Simulation summary

Crystal; Space group; Method; Result
Rb3Ag2MgBr9; P-3m1; r²SCAN+rVV10; "mean Bader basin volume V_Bader of Rb 29.5 Å3; mean Bader basin volume V_Bader of Ag 16.7 Å3; mean Bader basin volume V_Bader of Mg 5.8 Å3; mean Bader basin volume V_Bader of Br 36.2 Å3"
ThMgPd2Ge2; P-3m1; DFT (r2SCAN); "mean Bader basin volume V_Bader of Th 23.1 Å3; mean Bader basin volume V_Bader of Mg 5.5 Å3; mean Bader basin volume V_Bader of Pd 21.9 Å3; mean Bader basin volume V_Bader of Ge 20.5 Å3"